Computed values

Q: What does r2SCAN, from the optical spectrum give for TaNb2Au (space group Cmmm, no. 65)?
A: The ħω_p (Drude) is 5.42 eV.

Task: estimate the r²SCAN result for Zr5Sn3O (space group P63/mcm, no. 193).
Answer: bulk modulus K 130 GPa